crystal, case, method, remark, stable charge state throughout the Ge band gap [e]
O dangling bond (backed by one Ge) with added H near the interface of GeO2 on Ge(110), 1.6 Å into the amorphous GeO2 from interface 1, HISS, one site in one model; shallow levels aren't counted; a lower structure may be missing, 0.00